Simulation summary

Task: estimate the DFT-PBEsol result for a neutral Ga_Sc center in Ga9Hf2Sc [No. 123] (calculated in a cell of 48 atoms).
Answer: average DOS within approximately ±0.4 eV of the Fermi level 0.358 states/eV per atom